First-principles data

According to PBEsol, orthorhombic ordered Fe$_{2}$As$_{0.5}$P$_{0.5}$ [Imma] (remark: not the ground state; doubtful: it relaxed to a cell whose proportions differ from the given one's by over 8%) has a polycrystalline longitudinal sound velocity of 5.816 km/s, an isotropic aggregate V$_{S}$ of 2.718 km/s and a Debye temperature (elastic) of 404.1 K. According to HSE06, tetragonal Ti$_{6}$Ga$_{2}$C [P4/mmm] (+2% strain applied along the [001] axis) has an average volume per atom of 15.2 Å³ per atom. At the MACE-MPA-0 (machine-learned potential) level, tetragonal Ta$_{2}$W$_{3}$IrAl$_{2}$ [P4mm] (remark: without LO-TO splitting) shows an ω$_{max}$(Γ) of 283 cm-1. According to HSE06, In3SbP3As [Amm2] (on the lattice of In3GaP3As) has a calculated band gap of 0.00 eV.